Simulation summary

Li₈TeS₃ (space group Pm-3m)
functional: r²SCAN
remark: doubtful: it includes the strain energy of another functional's geometry
energy relative to the composition-weighted average of Li₂S and Li₂Te in their Fm-3m forms: 37.88 meV atom⁻¹